DFT-PBEsol predicts that a neutral Nb-on-Hf antisite in HfNbMo2N4 (P3m1) (32-atom cell) has a density of states within about 0.4 eV of the Fermi energy of 0.472 states/eV per atom.